DFT results

PBEsol on r2SCAN geometries gives copper diffusion via vacancies in cubic RuSi (ruthenium monosilicide) (Pm-3m) (substitutional on the Ru site, paired with V_Ru) (remark: not checked against measurements; an upper bound; activation energies built on it missed their lab check) a migration barrier (in all three dimensions) of 3.60 eV and a top of the highest hop in which the guest moves (above the lowest guest-vacancy pair) of 1.90 eV.
LC-ωPBE gives a Ge dangling bond (backed by two Si and one Ge) near the interface of SiO2 on relaxed Si0.75Ge0.25(001) (1.4 Å into the Si0.75Ge0.25 from interface 1, total charge 0, reaction: Ge• + H2O → Ge-OH + H) (remark: one path at one site in one model; the bonds that change differ from those named; the released atom ends up bonded, not free; more than one step, with one saddle converged; the products have a lower arrangement; not checked against measurements) a reverse barrier of 1.22 eV.
r2SCAN molecular dynamics gives the fluorine recoil atom in AlF3 (aluminium fluoride) (α-AlF3, 2 Al neighbours, 176-atom supercell at 0 K, PKA ≈3° off a bond axis pointing towards that neighbour, 3° from the closest bond direction, 124° from c, impact parameter 0.1 Å with the Al atom 1.8 Å ahead) a farthest excursion of the struck atom (after a recoil of 61.6 eV) of 1.01 Å.
optB88-vdW//rev-vdW-DF2 predicts that the dissociation of Rh(cyclo[C(CHCH3)CHCHCHCH])(COD)* into Rh(COD)* and cyclo[C(CHCH3)CHCHCHCH]* on the Rh(211) surface (cod: 1,5-cyclooctadiene) (remark: the same calculation in rev-vdW-DF2 missed its lab check; a bond is so stretched that an adsorbate may be little more than its pieces; an adsorbate's ring lies on the surface, and has nearly left its metal) has an activation barrier from the adsorbed reactant of 0.35 eV.
one-shot HSE06 on r2SCAN+rVV10 orbitals and geometries predicts that an unsupported (-111) nanosheet comprising 6 cationic layers of m-ZrO2 (P21/c) (2 H2O per face per 44 Å² cell, 2 Al_Zr and 1 O vacancy, second-layer cation dopants) (remark: not checked against measurements) has a solution energy (taking up corundum and giving off monoclinic ZrO2) of 1.069 eV per Al.
DD-PBE0 gives O_i defect in amorphous In-Ga-Zn oxide, cation ratio In:Ga:Zn = 4:2:3 (remark: a learned potential made the glass; not checked against measurements; it may sooner change its charge at some sites; a lower hop is often missed; the sites that gave a value needn't be typical) a standard deviation over sites of the lowest single-hop barrier (charge -2, the spare oxide ion moves on) of 0.32 eV.
HSE06 ΔSCF on r2SCAN geometries gives a phosphorus–tin defect pair (P_Ge–Sn_Ge) in diamond-cubic germanium (Fd-3m) (at the measured lattice, charge +1, atom: P with 3 Ge at 2.41 Å and 1 Sn at 2.56 Å, part of the defect) (remark: such values missed their lab check, which had only other elements; one k-point can split like atoms by about 0.3 eV) a core-level P 2p binding-energy shift (relative to P on Ge's site at charge +1) of -0.15 eV.
r2SCAN+rVV10 predicts that a gain peak (mostly the umbrella of CH3 bonded to Ru and Si) in the infrared difference spectrum (after less before, reacting groups only, field normal to the surface, 20 cm-1 line width) of the step SiHMe3 → SiMe3* + H* on bare Ru(0001) surface (supercell cross-section 1.0 nm²) (remark: not checked against measurements; the product may have lower forms) has an infrared intensity gained (per cell, as that of one line of the same height) of 2.6 km/mol.
PBEsol on rescaled r2SCAN geometries gives an additional F atom in a-Ru72B28 (in one cell, at the highest saddle of the easiest endless path, with nearby atoms B 1.89, Ru 2.11, Ru 2.22, Ru 2.27, Ru 2.28 Å away, without zero-point energy) (remark: not checked against measurements; for H in metallic glasses such barriers are mostly above the measured ones; a learned potential made the glass) an activation energy of permeation (per atom, from F2 gas) of 1.72 eV.
BEEF-vdW on rev-vdW-DF2 geometries predicts that an ordered monolayer of the carboxylic acid C19H38O2 (R-COOH → RCOO* + H*, R = octadecyl, H* on a surface anion) on bare tetragonal SrTiO3(001), TiO2-ended (areal density 4.95 nm⁻², 3-molecule supercell) (remark: this kind of calculation missed its lab check; such changes were mostly too negative) has a change in work function on coating (the step in the vacuum level, with no band bending) of -0.68 eV.
DFT (r2SCAN) gives gallium on the phosphorus sublattice at the In-core 90° Shockley partial dislocation in cubic InP (indium phosphide) (F-43m) (Burgers vector 1/6⟨112⟩, line along ⟨110⟩, glide plane (111), core structure: glide set, with the double-period reconstruction, one defect per 16.7 Å of line) (remark: not checked against measurements; includes the potential of a charged line, which depends on the cell) a transition level above the bulk valence band (+2/+1, at the core) of 0.59 eV and a transition level above the bulk valence band (+1/0, at the core) of 0.60 eV.
LAK on r2SCAN geometries predicts that an O atom (bonded to 1 In and 2 Zn; 3.55 Å from the defect) at interstitial H (charge -1; as a hydroxyl; nearest metals Zn at 2.4 Å, Zn at 2.7 Å, In at 2.7 Å, In at 2.9 Å and In at 2.9 Å) in amorphous In-Ga-Zn oxide (In:Ga:Zn = 3:1:1) (remark: such values missed their lab check; a learned potential made the glass; metals trap two of the electrons, and in HSE06 such forms are almost never as stable as charge +1; includes a lasting rearrangement of the glass) has a quadrupole coupling C_Q of ¹⁷O of 4.16 MHz.
r2SCAN+rVV10//rev-vdW-DF2 gives CH3C(CH2)NH2 adsorbed on θ-CuAl2(101) (Al/Cu-terminated) (remark: the same calculation in rev-vdW-DF2 missed its lab check) an adsorption energy (negative if bound) of -1.19 eV and a formation energy (against CH4(g), NH3(g) and H2(g)) of 2.45 eV.
rev-vdW-DF2 predicts that Co(iPr-dad)2 adsorbed on Co/Si-terminated CoSi(100) precovered with 15.4 Si per nm² (1.56 nm² cell, iPr-dad: 1,4-diisopropyl-1,4-diazabutadiene) (remark: this method missed its lab check on clean surfaces; the surface itself rearranges; an adsorbed state may be short-lived; the layer is metastable; it binds differently on the clean surface) has a change in adsorption energy from the clean surface (positive if weaker) of -0.16 eV.
DFT (r2SCAN) predicts that an O atom (neighbours Zn at 1.87 Å (which has 4 O), Zn at 2.06 Å (4 O), In at 2.17 Å (6 O), Zn at 2.18 Å (4 O); 2.55 Å from the defect) at interstitial H (charge -1; as H on metal; nearest metals Zn at 1.6 Å, Zn at 1.7 Å, In at 2.8 Å, Zn at 2.8 Å and Zn at 3.3 Å) in indium zinc oxide (amorphous, 1 In per 2 Zn) (remark: such values missed their lab check; a learned potential made the glass; usually not the lowest form at this charge) has a quadrupole coupling C_Q of ¹⁷O of 4.79 MHz and a field-gradient asymmetry η of 0.62.
r2SCAN ΔSCF on r2SCAN+rVV10 geometries predicts that an O atom (bonded to H and O; donating an H bond to O) of intact adsorbed H2O2 on pristine (101) facet of anatase TiO2 (coverage 0.86 × 10¹⁴ cm⁻²) (remark: less sure, as electrons probably drifted into a level that the hole pulls down) has a core-level O 1s binding energy (from the vacuum level of the adsorbate-free surface, calibrated to one measured line) of 539.02 eV, a core-level O 1s binding-energy shift (relative to the substrate's own line) of 3.44 eV and a final-state (screening) part of the O 1s shift (relative to the substrate's own line) of 2.02 eV.